## Ir2Zr3Y in Fd-3m, No. 227
r2SCAN results
incompressibility: 111 GPa

## CuScGe in P-62m, No. 189, (10-11) surface
r2SCAN results
surface energy σ: 1.66 J/m^2